When gaseous LaCp2Br⁻ (doublet, anion of: bromobis(cyclopentadienyl)lanthanum) is calculated with ωB97X-D3(BJ), the Hirshfeld spin population on the Br atom is 0.01.